DFT results

LC-ωPBE-D3(BJ)/SMD//B3LYP-D4 predicts that acidic Si–O hydrolysis (cluster: Si(OH)$_{2}$F-OSi(OH)$_{3}$, model for: SiO$_{2}$, etchant: aq. H$_{3}$O⁺) (2 extra explicit H2O, [etchant] = 1 M, associative pathway) (remark: this method missed its lab check; probably too high, as the hydronium must stay beside the bond) has a ΔG‡ at 25 °C (maximum rise in G from the reactants or any prior minimum) of 83.1 kJ/mol and a log10 of the Eyring rate constant per bond (s⁻¹) at 25 °C and 1 M etchant of -1.8.

r2SCAN-D4/SMD//B3LYP-D4 predicts that Si–O bond cleavage in Si(OH)$_{3}$-OH by H2O in the aqueous phase (no further explicit waters, etchant at 1 mol/L, an alternative to the lowest path found, associative path) (remark: this method missed its lab check) has a ΔG‡ at 25 °C (maximum rise in G from the reactants or any prior minimum) of 131.9 kJ/mol.

ωB97M-V/SMD//B3LYP-D4 predicts that the aqueous cleavage of the Zn-O bond of Zn(OH)(H2O)2-OIn(OH)2(H2O) (a cluster model of an oxide of In, Ga, Zn or Sn, such as IGZO or ITO) by HF with H3O⁺ (3 more waters included explicitly, 1 mol dm⁻³ etchant with its components already associated, metal first takes up the new ligand) (remark: this method missed its lab check; the metal has fewer neighbors than in many solids, so may react far more easily than its film; the metal may hold too few waters; ωB97M-V's barriers on metals are below measured ones; forms with a further bridge, which can be much lower, were left out) has a ΔG‡ at 25 °C (maximum rise in G from the reactants or any prior minimum) of 34.8 kJ/mol and a per-bond log10 TST rate (rate in s⁻¹) for 1 M preassociated etchant at T = 25 °C of 6.7.

r2SCAN-D4/SMD//B3LYP-D4 predicts that the cleavage of the In–P bond by HF in water for the In(OH)$_{2}$(H$_{2}$O)-PH$_{2}$ cluster model of InP (1 more explicit water molecule(s), etchant 1 M, mechanism in which the metal first takes up the new group) (remark: this method missed its lab check; the metal has fewer neighbors than in many solids, so may react far more easily than its film; the metal may hold too few waters; ωB97M-V's barriers on metals are below measured ones) has a Gibbs free energy barrier at 25 °C (largest rise from the reactants or any preceding minimum, including off-path minima) of 86.2 kJ/mol and a log10 of the Eyring rate constant per bond (s⁻¹) at 25 °C and 1 M etchant of -2.3.

r2SCAN-D4/SMD//B3LYP-D4 gives the cleavage of the Zr–O bond by HF in water for the Zr(OH)$_{3}$-OZr(OH)$_{3}$ cluster model of ZrO$_{2}$ (microsolvated by 4 extra waters, 1 mol/L etchant, metal binds the entering ligand first) (remark: this method missed its lab check; the metal has fewer neighbors than in many solids, so may react far more easily than its film; the metal may hold too few waters; ωB97M-V's barriers on metals are below measured ones; forms with a further bridge, which can be much lower, were left out) a ΔG‡ at 25 °C (maximum rise in G from the reactants or any prior minimum) of 46.6 kJ/mol and a log10 of the Eyring rate constant per bond (s⁻¹) at 25 °C and 1 M etchant of 4.6.

r2SCAN-D4/SMD//B3LYP-D4 gives the aqueous cleavage of the Si-Si bond of SiH(OH)-Si on an edge of a ten-atom cage cut from silicon and capped with H, as on a (100) face (a cluster model of silicon) by acid hydrolysis with H3O⁺ (3 further explicit waters, etchant at 1 mol/L, an alternative to the lowest path found, direct path with no adduct) (remark: this method missed its lab check; probably too high, as the hydronium must stay beside the bond) a ΔG‡ at 25 °C (maximum rise in G from the reactants or any prior minimum) of 142.0 kJ/mol.

r2SCAN-D4/SMD//B3LYP-D4 gives the breaking of the W-O bond in a cluster model of WO$_{3}$, WO$_{2}$(OH)-OWO$_{2}$OH, on reaction with F⁻ in the aqueous phase (microsolvated by 6 extra waters, 1 mol/L etchant, metal binds the entering ligand first) (remark: this method missed its lab check; the metal has fewer neighbors than in many solids, so may react far more easily than its film; the metal may hold too few waters; ωB97M-V's barriers on metals are below measured ones; forms with a further bridge, which can be much lower, were left out) a ΔG‡ at 25 °C (maximum rise in G from the reactants or any prior minimum) of 43.5 kJ/mol and a log10 of the Eyring rate constant per bond (s⁻¹) at 25 °C and 1 M etchant of 5.2.

ωB97M-V/C-PCM//B3LYP-D4 predicts that Mo-O bond cleavage in MoO$_{2}$(OH)-OMoO$_{2}$OH by (COOH)2(aq), with MoO$_{2}$(OH)-OMoO$_{2}$OH as a model cluster for MoO$_{3}$ (microsolvated by 3 extra waters, 1 mol/L etchant, metal binds the entering ligand first) (remark: this method missed its lab check; rough, as its top isn't a saddle; the metal has fewer neighbors than in many solids, so may react far more easily than its film; the metal may hold too few waters; ωB97M-V's barriers on metals are below measured ones; forms with a further bridge, which can be much lower, were left out) has a ΔG‡ at 25 °C (maximum rise in G from the reactants or any prior minimum) of 34.7 kJ/mol and a log10 of the Eyring rate constant per bond (s⁻¹) at 25 °C and 1 M etchant of 6.7.

ωB97M-V/SMD//B3LYP-D4 predicts that Si-Si bond cleavage in SiF$_{3}$-SiH$_{2}$PH$_{2}$ by HF$_{2}$⁻ in aqueous solution (P-doped Si cluster model) (3 extra explicit H2O, [etchant] = 1 M, associative pathway) (remark: this method missed its lab check) has a ΔG‡ at 25 °C (maximum rise in G from the reactants or any prior minimum) of 54.8 kJ/mol, a log10 of the Eyring rate constant per bond (s⁻¹) at 25 °C and 1 M etchant of 3.2 and a log k$_{2}$ (Eyring, per bond, k$_{2}$ in M⁻¹ s⁻¹, 25 °C, infinite dilution) of 6.3.

LC-ωPBE-D3(BJ)/SMD//B3LYP-D4 predicts that NH$_{3}$-mediated Si–N bond hydrolysis in Si(CH$_{3}$)$_{3}$–NHSiH$_{3}$ (SiCN cluster model) in water (3 additional explicit waters, etchant concentration 1 mol/L, direct mechanism with no adduct formation, alternative to the lowest-energy path located) (remark: this method missed its lab check; ωB97M-V's Si-N barriers are far below those from measured etch rates) has a ΔG‡ at 25 °C (maximum rise in G from the reactants or any prior minimum) of 118.6 kJ/mol.

r2SCAN-D4/SMD//B3LYP-D4 gives the aqueous-phase reaction SiH$_{3}$-SiH$_{3}$ + OH⁻ (Si–Si cleavage, Si cluster model) (no additional explicit waters, 1 M etchant, associative pathway) (remark: this method missed its lab check; the vibrations don't confirm a saddle; with so few waters the barrier may be far off) a ΔG‡ at 25 °C (maximum rise in G from the reactants or any prior minimum) of 25.4 kJ/mol and a log10 of the Eyring rate constant per bond (s⁻¹) at 25 °C and 1 M etchant of 8.3.

LC-ωPBE-D3(BJ)/SMD//B3LYP-D4 gives the aqueous oxidation of the Si-H bond of Si-H on the dimer of a nine-atom cage cut from Si(100) and capped with H (a cluster model of silicon) by H2SO5 (one-step oxidation mechanism, with 3 additional explicit waters, etchant as a preformed complex at 1 M) (remark: this method missed its lab check; B3LYP-D4 and ωB97M-V disagree, so the saddle may be misplaced) a ΔG‡ at 25 °C (maximum rise in G from the reactants or any prior minimum) of 151.8 kJ/mol and a per-bond log10 TST rate (rate in s⁻¹) for 1 M preassociated etchant at T = 25 °C of -13.8.

PBE0-D3(BJ)/SMD//B3LYP-D4 predicts that the cleavage of the Ge–Si bond by HF in water for the Ge(OH)F$_{2}$-SiH$_{3}$ cluster model of SiGe (3 extra explicit H2O, [etchant] = 1 M, associative pathway) (remark: this method missed its lab check; ωB97M-V's barriers for Ge and SiGe are far above those from measured etch rates) has a ΔG‡ at 25 °C (maximum rise in G from the reactants or any prior minimum) of 188.4 kJ/mol and a log10 of the Eyring rate constant per bond (s⁻¹) at 25 °C and 1 M etchant of -20.2.

r2SCAN-D4/SMD//B3LYP-D4 gives HF attack on a NbO(OH)2-ONbO(OH)2 cluster representing Nb2O5 with Nb–O bond rupture in aqueous medium (3 further explicit waters, etchant at 1 mol/L, a path on which the metal first binds the new group) (remark: this method missed its lab check; the metal has fewer neighbors than in many solids, so may react far more easily than its film; the metal may hold too few waters; ωB97M-V's barriers on metals are below measured ones; forms with a further bridge, which can be much lower, were left out) a ΔG‡ at 25 °C (maximum rise in G from the reactants or any prior minimum) of 31.3 kJ/mol and a log10 of the Eyring rate constant per bond (s⁻¹) at 25 °C and 1 M etchant of 7.3.